DFT results

Cr5MnCo6 in Cmmm
functional: r2SCAN
mean Bader charge on chromium atoms: 0.64 e
mean Bader charge on manganese atoms: 0.44 e
mean Bader charge on cobalt atoms: -0.60 e